Calculated properties

[r2SCAN] RbTl(CO3)2 (C2/c): zz component of the C electric-field-gradient tensor in its principal axis system = 2.80 ×10²¹ V/m², electric field gradient asymmetry η at the carbon nucleus = 0.13
[r2SCAN+rVV10] Rb3InSe3 (C2/m): zz component of the In electric-field-gradient tensor in its principal axis system = 10.4 ×10²¹ V/m², electric field gradient asymmetry η at the indium nucleus = 0.63, In quadrupolar coupling magnitude = 194 MHz, highest ν_NQR(In) = 31.3 MHz
[r2SCAN] ordered Ba₀.₅Sr₀.₅Hg₂ (P6/mmm, No. 191): zz component of the Ba electric-field-gradient tensor in its principal axis system = -2.20 ×10²¹ V/m², electric field gradient asymmetry η at the barium nucleus = 0.00, Ba quadrupolar coupling magnitude = 12.6 MHz, highest ν_NQR(Ba) = 6.28 MHz
[r2SCAN+rVV10] Bi₂PtPdSr (P2₁/m, No. 11): zz component of the Sr electric-field-gradient tensor in its principal axis system = 3.49 ×10²¹ V/m², electric field gradient asymmetry η at the strontium nucleus = 0.90, Sr quadrupolar coupling magnitude = 25.7 MHz, highest ν_NQR(Sr) = 3.99 MHz, zz component of the Pd electric-field-gradient tensor in its principal axis system = -0.99 ×10²¹ V/m², electric field gradient asymmetry η at the palladium nucleus = 0.87